Simulation summary

Sr4Se3S [R-3m, #166] was studied in the study of doping limits (r2SCAN+rVV10, against HSE06's band edges), where its n-type doping limit below the conduction-band bottom equals -1.42 eV and its p-type doping limit above the valence-band top equals -0.51 eV.
Cu2Ga2TeSe3 [C2] was studied in the study of doping limits (r2SCAN+rVV10, against HSE06's band edges), where its n-type doping limit below the conduction-band bottom equals 0.59 eV and its p-type doping limit above the valence-band top equals -0.22 eV.
Hg3MgS4 [P-43m, #215] was studied in the study of doping limits (r2SCAN+rVV10, against HSE06's band edges), where its n-type doping limit below the conduction-band bottom equals -0.42 eV and its p-type doping limit above the valence-band top equals 0.37 eV.
AgB3O5 [Pna2_1, #33] was studied in the study of doping limits (r2SCAN, against HSE06's band edges), where its n-type doping limit below the conduction-band bottom equals 1.32 eV.
Within the study of doping limits (r2SCAN, against HSE06's band edges), Cd2OS [I-42d, #122] is found to have a n-type doping limit below the conduction-band bottom of -1.93 eV, a p-type doping limit above the valence-band top of 0.63 eV and a lower doping limit of -1.93 eV.
Within the study of doping limits (r2SCAN+rVV10, against HSE06's band edges), Al2Ag2TeSe3 [C2, #5] is found to have a n-type doping limit below the conduction-band bottom of 0.91 eV and a p-type doping limit above the valence-band top of 0.08 eV.
Within the study of doping limits (r2SCAN, against HSE06's band edges), ZnBa2Sb2 [Ibam, #72] is found to have a n-type doping limit below the conduction-band bottom of 0.071 eV and a p-type doping limit above the valence-band top of -0.34 eV.
HgAg2GeSe3S [Cm, #8] was studied in the study of doping limits (r2SCAN+rVV10, against HSE06's band edges), where its n-type doping limit below the conduction-band bottom equals 0.00 eV and its p-type doping limit above the valence-band top equals 0.25 eV.
ZrCu2Se3 [C2/m, #12] was studied in the study of doping limits (r2SCAN+rVV10, against HSE06's band edges), where its n-type doping limit below the conduction-band bottom equals 0.36 eV, its p-type doping limit above the valence-band top equals 0.01 eV and its higher doping limit equals 0.36 eV.
Within the study of doping limits (r2SCAN+rVV10, against HSE06's band edges), Mg2TeSe [R3m] is found to have a n-type doping limit below the conduction-band bottom of -0.60 eV, a p-type doping limit above the valence-band top of 0.13 eV and a lower doping limit of -0.60 eV.
Bi6Ca4O13 [Amm2, #38] was studied in the study of doping limits (r2SCAN, against HSE06's band edges), where its n-type doping limit below the conduction-band bottom equals 0.61 eV and its p-type doping limit above the valence-band top equals 0.93 eV.
GaTb3O6 [Cmc2_1, #36] was studied in the study of doping limits (r2SCAN, against HSE06's band edges), where its n-type doping limit below the conduction-band bottom equals 0.76 eV and its p-type doping limit above the valence-band top equals 0.89 eV.
Within the study of doping limits (r2SCAN, against HSE06's band edges), SnHgCu2SeS3 [Cm, #8] is found to have a n-type doping limit below the conduction-band bottom of -0.13 eV and a p-type doping limit above the valence-band top of 0.20 eV.
Sr2SeS [R-3m, #166] was studied in the study of doping limits (r2SCAN+rVV10, against HSE06's band edges), where its n-type doping limit below the conduction-band bottom equals -1.45 eV, its p-type doping limit above the valence-band top equals -0.46 eV and its lower doping limit equals -1.45 eV.
Sc2TeO6 [P321, #150] was studied in the study of doping limits (r2SCAN, against HSE06's band edges), where its n-type doping limit below the conduction-band bottom equals 0.93 eV and its p-type doping limit above the valence-band top equals 1.78 eV.
MgCdTe2 [P-4m2] was studied in the study of doping limits (r2SCAN, against HSE06's band edges), where its n-type doping limit below the conduction-band bottom equals -0.09 eV and its p-type doping limit above the valence-band top equals 0.09 eV.
orthorhombic As2O5 was studied in the study of doping limits (r2SCAN, against HSE06's band edges), where its n-type doping limit below the conduction-band bottom equals -1.12 eV and its p-type doping limit above the valence-band top equals 1.36 eV.
AlCd2CuTe4 [Pmn2_1, #31] was studied in the study of doping limits (r2SCAN+rVV10, against HSE06's band edges), where its n-type doping limit below the conduction-band bottom equals 0.98 eV and its p-type doping limit above the valence-band top equals 0.23 eV.
(CS2)(S12) [R-3m] was studied in the study of doping limits (r2SCAN+rVV10, against HSE06's band edges), where its n-type doping limit below the conduction-band bottom equals 0.90 eV and its p-type doping limit above the valence-band top equals -0.08 eV.
Within the study of doping limits (r2SCAN, against HSE06's band edges), wurtz-stannite CdAg2GeS4 is found to have a n-type doping limit below the conduction-band bottom of 0.36 eV and a p-type doping limit above the valence-band top of 0.20 eV.
Within the study of doping limits (r2SCAN, against HSE06's band edges), PdLa2O4 [Cmce, #64] is found to have a n-type doping limit below the conduction-band bottom of -0.45 eV.
Within the study of doping limits (r2SCAN, against HSE06's band edges), stannite CdCu2SiTe4 is found to have a n-type doping limit below the conduction-band bottom of 0.67 eV and a p-type doping limit above the valence-band top of -0.05 eV.
Al3LuC3 [P6_3/mmc, #194] was studied in the study of doping limits (r2SCAN, against HSE06's band edges), where its n-type doping limit below the conduction-band bottom equals -1.04 eV and its p-type doping limit above the valence-band top equals -0.20 eV.
Within the study of doping limits (r2SCAN+rVV10, against HSE06's band edges), Ga2Te5 [C2/m, #12] is found to have a n-type doping limit below the conduction-band bottom of -0.10 eV and a p-type doping limit above the valence-band top of -0.26 eV.